DFT results

LDA predicts that an Ag_Ge center (site 1 of 3) in Ge4Ir in P3121 (1-in-24 replacement) has an electronic density of states near the Fermi level (within about 0.4 eV) of 0.278 states/eV per atom.
PET-MAD-S 1.6 (machine-learned potential) gives Ru2VZn in P4/mmm a ΔE_f of -0.31 eV atom⁻¹.
HSE06 predicts that a (110) film of AuAg8 (about 12 Å thick ({100} on the underlying cubic axes)) has a calculated E_g of 0.00 eV.
r2SCAN gives a film with its surfaces parallel to the (010) planes of ScZn2Zr (~14 Å thick ({110} of the parent cubic lattice)) a work function φ of 4.00 eV.
PBEsol+DMFT gives a (100) slab of dicobalt boride (Co2B) in I4/mcm (9.8 Å thick film) a long-time d-shell moment in the paramagnet (maximum over sites) of 1.031 Bohr magnetons, a largest instantaneous d-shell magnetic moment of 1.636 Bohr magnetons and a quasiparticle mass enhancement factor m*/m_b of 2.236.
r2SCAN+rVV10 predicts that the AsCaCu(11-20) surface in P-6m2 (4.1 Å thick film) has an electron affinity χ of 3.13 eV.
TM predicts that the GaGePt2Sr(100) surface in P4/nmm (6.5 Å thick film) has a work function φ of 3.66 eV.
optPBE-vdW predicts that N6ScTi5 in C2/m has an electronic density of states near the Fermi level (within about 0.4 eV) of 0.406 states/eV per atom.
HISS gives a (11-20) slab of strontium nitride hydride (Sr2NH) in R-3m (13.2 Å thick film) an ionization energy of 2.93 eV.
r2SCAN predicts that a Va_C[0] center (site 3 of 5) in C5MoTiZr3 in Cm (supercell of 30 atoms) has an electronic density of states near the Fermi level (within about 0.4 eV) of 0.258 states/eV per atom.
r2SCAN+SOC gives the Nb4RhTa3(110) surface in P4/mmm (11.5 Å thick film) an electronic density of states near the Fermi level (within about 0.2 eV) of 1.101 states/eV per atom.
PET-OMat-S (machine-learned potential) predicts that Ge2PdPt2SiTi3 in Amm2 has a cell volume per atom of 15.6 Å³ per atom.